compound  case  method  remark  nearest-neighbour O–Mo spacing (minimum) [Å]  QTAIM (Bader) atomic charge of the O solute [e]  Voronoi atomic volume at the oxygen solute [Å^3]
bcc Mo asymmetric Σ27 35.4° (1 -4 1)/(-11 -4 5) grain boundary with interstitial O  site ranked 64 of 87 by stability with a machine-learned interatomic potential (1 = most stable), 0.79 solute atoms/nm²  r2SCAN  the solute changed the boundary's structure  2.04  -1.26  10.7